With r²SCAN-D4//ωB97X-D3(BJ), we obtain for the gas-phase EI fragmentation NbOCl₃ + e⁻ → [NbCl₃]⁺ + O + 2e⁻ (remark: not checked against measurements) a 0 K thermochemical threshold energy of 15.53 eV. Calculations on interstitial H next to interstitial H in HfSiO4 (I41/amd) (in its lowest form at each charge) with DD-r²SCAN (remark: not checked against measurements) yield a P_min (q = 0), lowest principal value of the elastic dipole tensor P_ij (P > 0 for expansion) of 1.1 eV, an intermediate eigenvalue of the elastic dipole tensor in charge state 0 (positive for lattice expansion) of 3.6 eV and a maximum eigenvalue of the elastic dipole tensor P_ij for q = 0 (positive = expansive) of 9.2 eV. With r²SCAN+rVV10, we obtain for free-standing h-BN monolayer with one B vacancy, the 3 atoms bordering it swapped for O, plus one Fe adatom (TS for passing through the sheet) an E_def of the sheet of 2.78 eV. With ωB97M-V//ωB97X-D3(BJ), we obtain for the reaction ZrHF(g) + e⁻ → ZrH(g) + F⁻(g) (remark: not checked against measurements; a ground state's spin is unsure) a 0 K thermochemical threshold energy of 3.46 eV.